Calculated properties

[DFT-PBEsol] Ti₂W₂Co₂NiPt (space group Cmmm): electronic density of states near the Fermi level (within about 0.4 eV) = 0.942 states/eV per atom, formation energy referenced to the Pmmm phases of TiWCoPt and TiWCoNi = -0.105 meV atom⁻¹
[AM05] LaPtSi (space group Fdd2): electronic density of states near the Fermi level (within about 0.4 eV) = 0.670 states/eV per atom
[HSE12] IrPdSi (space group F-43m), neutral H interstitial, 48-atom cell: electronic density of states near the Fermi level (within about 0.4 eV) = 0.256 states/eV per atom
[hybrid DFT (HSE06)] Pd7Te (space group Fm-3m), Pt substituting for Pd (next to 10 Pd and 2 Te), 3.57% Pt: electronic density of states near the Fermi level (within about 0.4 eV) = 0.891 states/eV per atom